{"formula": "Al2InBSb4", "sg": "R3m, No. 160", "xc": "DFT-LDA", "remark": "without LO-TO splitting", "top optical phonon [cm-1]": 539}
{"formula": "NbHfCN", "sg": "P4/mmm, No. 123", "case": "under biaxial strain of +0.5% in the (001) plane", "xc": "GGA-PBE", "density of states within about 0.2 eV of the Fermi level [states/eV per atom]": 0.367, "mean Fermi velocity [10⁵ m/s]": 7.691, "energy relative to the unstrained cell [meV/atom]": 1.072, "mean in-plane stress, positive in tension [GPa]": 3.326}
{"formula": "ordered Hf0.5Zr0.5SiO4", "sg": "I-4m2, No. 119", "xc": "r²SCAN", "energy of formation [eV/atom]": -3.44}
{"formula": "ordered Ta0.5Nb0.5C", "sg": "R-3m, No. 166", "xc": "DFT-LDA", "remark": "doubtful: it includes the strain energy of another functional's geometry", "energy relative to the P-3m1 structure [meV/atom]": -2.47}
{"formula": "Mn2YSb2", "sg": "P-3m1, No. 164", "case": "under 6 GPa", "xc": "GGA-PBE", "density of states within about 0.2 eV of the Fermi level [states/eV per atom]": 0.631, "largest spin moment on one atom [μB]": 3.336}
{"formula": "Al2InGaO6", "sg": "R3", "case": "at 4 GPa", "xc": "BLYP+D3", "calculated smallest direct gap [eV]": 3.178}
{"formula": "NbNi3Li2O8", "sg": "P6_3mc, No. 186", "case": "-4.5% (0001) biaxial strain, out-of-plane dimension fixed", "xc": "GGA-PBE", "remark": "doubtful: the average over energy may be far from the value at the Fermi level itself, and can even change the other way", "density of states within about 0.4 eV of the Fermi level [states/eV per atom]": 0.375, "spin polarisation near the Fermi level [%]": 83.14}
{"formula": "PbSnGe2", "sg": "R3m, No. 160", "xc": "PET-OMAD-S (machine-learned potential)", "energy of formation [eV/atom]": 0.16}